First-principles data

According to HSE06 on r2SCAN geometries, an O atom (bonded to 2 In and 2 Zn at 1.92 to 2.16 Å) in amorphous In-Ga-Zn oxide (In:Ga:Zn = 5:1:6) (defect-free, quenched sample 7) (remark: such values missed their lab check; a learned potential made the glass) has a quadrupole coupling C_Q of ¹⁷O of 2.59 MHz.